Simulation summary

CdGa2HfO6 [P-6m2, no. 187] by HSE -> calculated energy gap 0.0 eV
HfTaCN [P3m1, no. 156] by r²SCAN -> average volume per atom 12 A^3/atom
Ti2Rh2Co2ZnAl [Fmm2, no. 42] by LDA -> average DOS within approximately ±0.4 eV of the Fermi level 0.633 states/eV per atom
WMoSSe3 [Pm], -0.8% uniaxial strain along [010] by PBE0@PBE -> calculated energy gap 2.0 eV
AlN [Fm-3m], -2% uniaxial strain along [110] by HSE12 -> calculated energy gap 6.6 eV [experiment: unstrained AlN (wurtzite, P63mc): band gap = 6.2 eV (300 K, direct)]
Cu3Co4Ru [Cm, no. 8], in the Rh3Co4Ru lattice by GGA-PBEsol -> average nearest-neighbour interatomic distance 2.488 Å, average nearest-neighbor distance at the 12-coordinate Cu site 2.572 Å
MoCr3Al2C2 [P3m1, no. 156], (10-10) biaxial strain, ε = +0.5% by HSEsol -> average volume per atom 11 A^3/atom
FeAlO4 [P21/c, no. 14] by r²SCAN (remark: not the ground state) -> average DOS within approximately ±0.4 eV of the Fermi level 0.128 states/eV per atom, spin polarisation of the electronic states near the Fermi level -66.21 %, largest local magnetic moment (spin contribution) 2.282 μ_B
SbIn3O6 [P21/m, no. 11] by SevenNet-l3i5+D3(BJ) (machine-learned potential) -> average volume per atom 13 A^3/atom
PdP2 [Pa-3] by GGA-PBEsol -> bulk modulus B0 162 GPa
In3Se2S [Immm] by optB88-vdW -> calculated energy gap 0.0 eV
CaNi4In2Sn [R-3m, no. 166] by HSE (remark: without LO-TO splitting) -> top zone-centre optical mode 242 1/cm
Ti2Pt3S3Se7 [P3m1, no. 156], at 2 GPa by rev-vdW-DF2 -> calculated energy gap 0.0 eV
LaRu4Sb12 [Im-3, no. 204] by r2SCAN+rVV10 -> formation energy from the elements -0.4 eV/atom
C4H11NO2Te [Pmn21, no. 31] by rVV10 -> formation energy from the elements -0.2 eV/atom
CdMnSe2 [Cm, no. 8], +1.6% biaxial strain in (001), no Poisson relaxation by GGA-PBEsol -> magnetic moment per atom 0.0 μB per atom